DFT results

optB88-vdW gives a (10-10) slab of RbTlI2 (space group R-3m) (thickness t = 5.8 Å) (remark: doubtful: a label or description may not fit the structure that was computed) an electron affinity of 2.7 eV.

rMS-RPBEl predicts that a (11-20) slab of Ga4BP5 (space group R3m) (thickness t = 7.4 Å) has an electron affinity of 4.1 eV.

LDA+U gives the (001) surface of alpha-AgVO3 (space group C2/c) (7.9 Å film) an electron affinity of 5.1 eV.

LDA predicts that a (100) slab of K2CdSbH (space group P2_1/m) (thickness t = 7.1 Å) has an electron affinity of 0.9 eV.

r²SCAN gives a (100) slab of SrGaAlSe4 (space group P4/nbm) (thickness t = 7.7 Å) an electron affinity of 3.5 eV.

LDA predicts that a nanosheet of Sb4STe5 (space group Cm) (1 ML) (remark: doubtful) has an electron affinity of 4.4 eV.

PBEsol+D3(BJ) predicts that a (100) slab of InSbSe3 (space group Pnma) (thickness t = 5.0 Å) has an electron affinity of 4.9 eV.

r²SCAN predicts that a (11-20) slab of RbHoS2 (space group R-3m) (thickness t = 6.0 Å) (remark: not the ground state) has an electron affinity of 3.2 eV.

r²SCAN gives sulfur on the chlorine site in a sheet of tungsten(VI) dichloride dioxide (WO2Cl2) (25% S doping) (remark: doubtful) an electron affinity of 6.7 eV.

GGA-PBEsol predicts that the (110) surface of CdHg2Se2Te (space group Cmc21) (19.8 Å film) has an electron affinity of 4.8 eV.

GGA-PBEsol gives a (11-20) slab of InBiTe2 (space group R-3m) (thickness t = 4.5 Å) an electron affinity of 4.0 eV.

r²SCAN predicts that a (111) slab of Ra2Sn (space group Fm-3m) (thickness t = 19.6 Å) has an electron affinity of 1.9 eV.

HSE gives the (101) surface of PoGa2Se4 (space group I4/m) (9.7 Å film) an electron affinity of 4.0 eV.

r²SCAN+rVV10 predicts that a (100) slab of BaCaZnP2 (space group Cmc2_1) (thickness t = 6.3 Å) has an electron affinity of 2.7 eV.

TASK gives a (010) slab of SrYAgSe3 (space group P2_1/m) (thickness t = 8.2 Å) an electron affinity of 2.4 eV.

HSE gives a (100) slab of Ag2HgSiSe4 (space group I-42m) (thickness t = 5.8 Å) an electron affinity of 4.2 eV.

r²SCAN+SOC predicts that a (100) slab of CuHgSI (space group Pna2_1) (thickness t = 10.6 Å) has an electron affinity of 3.9 eV.

r²SCAN+rVV10 gives a (110) slab of Sc2CoAs (space group Amm2) (thickness t = 7.8 Å) an electron affinity of 3.8 eV.

HSE06@PBE gives a nanosheet of Ge2BiSb3Te8 (space group Pm) (1 ML) (remark: doubtful) an electron affinity of 4.6 eV.

HISS gives a nanosheet of palladium selenite (PdSeO3) (space group C2/m) (3 ML) an electron affinity of 3.7 eV.

r²SCAN predicts that the (11-20) surface of BaIrAlO6 (space group P312) (5.1 Å film) has an electron affinity of 5.0 eV.

HSE gives the (010) surface of BaMo2F8 (space group Immm) (4.2 Å film) (remark: not the ground state) an electron affinity of 2.8 eV.

r²SCAN+rVV10 predicts that the (110) surface of YTaN2O (space group Pmc21) (9.0 Å film) has an electron affinity of 2.6 eV.

SOGGA predicts that the (010) surface of YGe2NbO6 (space group Amm2) (6.2 Å film) has an electron affinity of 3.4 eV.

HSE predicts that a nanosheet of NbS2H has an electron affinity of 4.0 eV.

HSE predicts that a neutral palladium-on-selenium antisite (3-fold site) in a sheet of Pd2Se3 (simulation box of 20 atoms) has an electron affinity of 4.5 eV.

GGA-PBEsol gives a (001) slab of rocksalt strontium polonide (thickness t = 10.1 Å) an electron affinity of 2.7 eV.

HISS+SOC predicts that a nanosheet of Hf2S3Se (space group Pm) (4 ML) (remark: doubtful) has an electron affinity of 5.0 eV.

MS-B86bl gives a (110) slab of HgZnTe2 (space group I-42d) (thickness t = 6.7 Å) an electron affinity of 3.7 eV.

r²SCAN predicts that a (11-20) slab of SrZnBiH (space group P3m1) (thickness t = 13.5 Å) has an electron affinity of 2.9 eV.

TASK gives a sheet of Mo2SSe2Te (remark: doubtful) an electron affinity of 3.4 eV.

HSEsol gives a (10-11) slab of MgAgCl3 (space group R-3) (thickness t = 10.7 Å) an electron affinity of 3.5 eV.